formula, symmetry, case, method, remark, result
rhombohedral Sr2NBr(0001)/hexagonal MoSe2(0001), -, -, r²SCAN+rVV10, -, work of separation (WoS) 0.173 J/m2; shortest nearest-neighbour distance across the interface 3.59 Å; interface dipole (ID) -0.101 eV
cubic ThN(100)/cubic SrO(100), -, -, r²SCAN+rVV10, -, shortest nearest-neighbour distance across the interface 2.55 Å; interface dipole (ID) 2.19 eV
Ta2V4O9, "P-3c1, #165", -, DFT-r2SCAN, -, B0 181 GPa
bilayer with ZrSSe on top of WSSe, -, -, r²SCAN+rVV10, -, binding energy per unit area 15.8 meV Å⁻²; interlayer distance d 3.51 Å; interfacial dipole shift 0.112 eV
hexagonal TaS2(0001)/hexagonal PdTe(10-10), -, -, r²SCAN+rVV10, -, work of separation (WoS) 0.437 J/m2; shortest nearest-neighbour distance across the interface 2.96 Å; Φ(film) − Φ(substrate) 1.16 eV
rhombohedral BaSnF6(01-12) on a cubic BaSnO3(110) substrate, -, -, r²SCAN+rVV10 with HSE06 band edges, -, valence band discontinuity ΔEv (positive if higher in the film) -3.83 eV; conduction band discontinuity ΔEc (positive if higher in the film) 1.33 eV
Pm-3m YPd3(100) on P4mm BaTiO3(100), -, -, r²SCAN+rVV10 with HSE06 band edges, this method failed a lab check: a barrier's change between two metals on one substrate, n-type Schottky barrier 0.112 eV; p-type Schottky barrier 3.17 eV
Mo(110)–ZrSiO4(100) (zircon structure) interface, -, -, r²SCAN+rVV10 with HSE06 band edges, -, n-type Schottky barrier 1.91 eV
cubic NaCl(100)/tetragonal K2MgH4(001), -, -, r²SCAN+rVV10, -, work of separation (WoS) 0.422 J/m2; shortest nearest-neighbour distance across the interface 2.75 Å; interface dipole (ID) 0.819 eV
bilayer with MgAl2Se4 on top of MoTe2, -, -, r²SCAN+rVV10 with HSE06 band edges, this method failed a lab check: barrier for holes, valence band discontinuity ΔEv (positive if higher in the bottom layer) 0.309 eV
cubic LiCl(100) with a cubic Li(100) overlayer, -, -, r²SCAN+rVV10 with HSE06 band edges, this method failed a lab check: a barrier's change between two metals on one substrate, n-type Schottky barrier 2.12 eV; p-type Schottky barrier 5.77 eV
monolayer GeSe on Ca2N, -, -, r²SCAN+rVV10 with HSE06 band edges, "the sheet didn't stay whole; this method failed a lab check: a barrier's change between two contacts, against spectra", n-type Schottky barrier 0.799 eV; p-type Schottky barrier 1.07 eV
(10-11) Hf6NiAlSb surface, "P-6, #174", no spin, DFT-r2SCAN, -, E_surf 2.00 J/m2
tetragonal ZnF2(110) with a cubic Fe(100) overlayer, -, -, r²SCAN+rVV10 with HSE06 band edges, this method failed a lab check: a barrier's change between two metals on one substrate, n-type Schottky barrier 1.33 eV; p-type Schottky barrier 4.82 eV
Ba3Sb/a-SiO2, -, -, DFT-r2SCAN, a learned potential made the glass, effective work function 2.68 eV; work function of the separated electrode 2.25 eV
hexagonal Mg(0001)/cubic Po(100), -, -, r²SCAN+rVV10, -, work of separation (WoS) 1.08 J/m2; shortest nearest-neighbour distance across the interface 2.93 Å; Φ(film) − Φ(substrate) -0.755 eV